Q: What does r2SCAN+rVV10 give for RbI<sub>2</sub>Cl (No. 198)?
A: The calculated density is 3.96 g/cm³ and the atomization energy per atom is 2.36 eV atom⁻¹.

Q: What does r2SCAN+U+rVV10 give for Bi2MnFeO6 (Pc)?
A: The calculated density is 8.36 g/cm³ and the signed distance to the hull of all other phases (positive above) is 28 meV/atom.

Q: What does DFT-r2SCAN give for NaLaRu<sub>2</sub>O<sub>6</sub> (No. 155)?
A: The calculated density is 6.54 g/cm³, the atomization energy per atom is 5.40 eV atom⁻¹ and the electronic density of states at the Fermi level N(E<sub>F</sub>) is 0.296 per eV per atom.

Q: What does DFT-r2SCAN give for Ni<sub>5</sub>O<sub>6</sub> (No. 123)?
A: The calculated density is 6.29 g/cm³, the signed distance to the hull of all other phases (positive above) is 144 meV/atom, the atomization energy per atom is 4.66 eV atom⁻¹ and the electronic density of states at the Fermi level N(E<sub>F</sub>) is 0.46 per eV per atom.

Task: estimate the DFT-r2SCAN result for trilithium nitride (Li<sub>3</sub>N) (No. 160).
Answer: calculated density 1.71 g/cm³, signed distance to the hull of all other phases (positive above) 38 meV/atom and atomization energy per atom 2.79 eV atom⁻¹
Experimentally, Li3N (hexagonal, P6/mmm) has a density of 1.2954 g/cm³.

Task: estimate the DFT-PBE result for Cs<sub>4</sub>ZnP<sub>2</sub> (No. 166).
Answer: calculated density 3.54 g/cm³, signed distance to the hull of all other phases (positive above) -93 meV/atom and atomization energy per atom 1.95 eV atom⁻¹

Q: What does DFT-r2SCAN give for CdAu(CN)<sub>3</sub> (No. 11)?
A: The calculated density is 4.48 g/cm³, the signed distance to the hull of all other phases (positive above) is 409 meV/atom and the atomization energy per atom is 4.86 eV atom⁻¹.

Task: estimate the DFT-r2SCAN result for Ba<sub>3</sub>Y<sub>2</sub>O<sub>6</sub> (No. 139).
Answer: calculated density 5.54 g/cm³, signed distance to the hull of all other phases (positive above) 48 meV/atom and atomization energy per atom 6.09 eV atom⁻¹

Task: estimate the r2SCAN+rVV10 result for Cs2WBr6 (Fm-3m).
Answer: calculated density 5.10 g/cm³, signed distance to the hull of all other phases (positive above) -57 meV/atom and atomization energy per atom 3.41 eV atom⁻¹

Task: estimate the r2SCAN+D4 result for As<sub>2</sub>Te<sub>10</sub>Cl<sub>4</sub> (No. 1).
Answer: calculated density 4.60 g/cm³ and signed distance to the hull of all other phases (positive above) 47 meV/atom

Task: estimate the DFT-r2SCAN result for Be<sub>2</sub>B<sub>2</sub>O<sub>5</sub> (No. 41).
Answer: calculated density 3.06 g/cm³ and atomization energy per atom 6.49 eV atom⁻¹

Q: What does DFT-r2SCAN give for EuInGeH (P3m1)?
A: The calculated density is 6.80 g/cm³, the signed distance to the hull of all other phases (positive above) is 26 meV/atom, the atomization energy per atom is 3.19 eV atom⁻¹ and the electronic density of states at the Fermi level N(E<sub>F</sub>) is 0.03 per eV per atom.

Task: estimate the r2SCAN+rVV10 result for PbMn2O3(CO3) (P1).
Answer: calculated density 5.84 g/cm³, signed distance to the hull of all other phases (positive above) 42 meV/atom and atomization energy per atom 5.27 eV atom⁻¹

Q: What does DFT-PBE give for SiB<sub>3</sub>O<sub>6</sub> (No. 5)?
A: The calculated density is 0.89 g/cm³, the signed distance to the hull of all other phases (positive above) is 66 meV/atom and the atomization energy per atom is 6.56 eV atom⁻¹.

Q: What does r2SCAN+rVV10 give for LiCrBr<sub>3</sub> (No. 161)?
A: The calculated density is 4.27 g/cm³, the signed distance to the hull of all other phases (positive above) is 41 meV/atom, the atomization energy per atom is 3.21 eV atom⁻¹ and the electronic density of states at the Fermi level N(E<sub>F</sub>) is 0.23 per eV per atom.

Task: estimate the DFT-r2SCAN result for ThPt2Si2 (P4/nmm).
Answer: calculated density 12.56 g/cm³, signed distance to the hull of all other phases (positive above) -110 meV/atom, atomization energy per atom 6.52 eV atom⁻¹ and electronic density of states at the Fermi level N(E<sub>F</sub>) 0.29 per eV per atom

Task: estimate the r2SCAN+rVV10 result for CsCo<sub>2</sub>Te<sub>2</sub> (No. 139) (spin-unpolarized).
Answer: calculated density 6.79 g/cm³, atomization energy per atom 3.39 eV atom⁻¹ and electronic density of states at the Fermi level N(E<sub>F</sub>) 0.916 per eV per atom

Q: What does r2SCAN+U+rVV10 give for LiMnTiI<sub>6</sub> (No. 149)?
A: The calculated density is 4.85 g/cm³ and the signed distance to the hull of all other phases (positive above) is 41 meV/atom.

Q: What does r2SCAN+rVV10 give for fergusonite lutetium orthotantalate (No. 15)?
A: The calculated density is 9.92 g/cm³ and the atomization energy per atom is 7.63 eV atom⁻¹.
In the lab, LuTaO4 (phase not stated) shows a density of 9.75 g/cm³.

Q: What does r2SCAN+U give for KUO3 (Pm-3m)?
A: The calculated density is 6.75 g/cm³ and the signed distance to the hull of all other phases (positive above) is -66 meV/atom.

Task: estimate the DFT-r2SCAN result for GdC<sub>6</sub> (No. 166).
Answer: calculated density 5.19 g/cm³, atomization energy per atom 7.15 eV atom⁻¹ and electronic density of states at the Fermi level N(E<sub>F</sub>) 0.19 per eV per atom

Q: What does r2SCAN+U+rVV10 give for WHICl (No. 11)?
A: The calculated density is 5.75 g/cm³ and the signed distance to the hull of all other phases (positive above) is 163 meV/atom.

Q: What does PBE+U give for CaCoSi<sub>2</sub>O<sub>6</sub> pyroxene?
A: The calculated density is 3.61 g/cm³.

Task: estimate the r2SCAN+rVV10 result for CsCdAuTe<sub>2</sub> (No. 67).
Answer: calculated density 6.49 g/cm³, signed distance to the hull of all other phases (positive above) 5 meV/atom and atomization energy per atom 2.87 eV atom⁻¹